crystal  symmetry  functional  result
orthorhombic Ba2ZnSbTe5  Cmc2_1  r²SCAN+rVV10  closest Zn–Te contact distance 2.54 Å; closest Sb–Te contact distance 2.89 Å; closest Ba–Te contact distance 3.43 Å
cubic Sr2BiAlO6  Fm-3m  r2SCAN  closest Al–O contact distance 1.91 Å; closest Bi–O contact distance 2.07 Å; closest Sr–O contact distance 2.81 Å
tetragonal CeAu2ZnGe  I4mm  r2SCAN  closest Zn–Ge contact distance 2.41 Å; closest Au–Zn contact distance 2.59 Å; closest Ce–Ge contact distance 3.37 Å
orthorhombic RbAg2CuSe2  Pnnm  r²SCAN+rVV10  closest Cu–Se contact distance 2.27 Å; closest Ag–Se contact distance 2.64 Å; closest Rb–Se contact distance 3.39 Å
monoclinic Y2Ni2Ga3  C2/m  r2SCAN  closest Ni–Ga contact distance 2.44 Å; closest Y–Ni contact distance 2.84 Å
tetragonal Ca2Au4SnGe3  P-4m2  r2SCAN  closest Au–Ge contact distance 2.46 Å; closest Au–Sn contact distance 2.75 Å; closest Ca–Ge contact distance 3.30 Å
orthorhombic Cs3AuS  Pnma  r²SCAN+rVV10  closest Cs–S contact distance 3.25 Å; closest Cs–Au contact distance 3.60 Å
monoclinic Ir2Ga9  P2_1/c  r2SCAN  closest Ir–Ga contact distance 2.44 Å